Simulation summary

Q: What does HSE06 give for a C atom (bonded to 3 Si at 1.77 to 1.79 Å; 2.2 Å from the defect's centre; 0.7 Å into the 4H-SiC from the interface) at a Si vacancy with added 2 H (charge -2; 2.2 Å into the 4H-SiC from the interface) in a stack of SiO2 on (11-20) 4H-SiC (remark: one small model of the interface)?
A: The IAO-derived net atomic charge q(C) in the ground state is -1.29 e.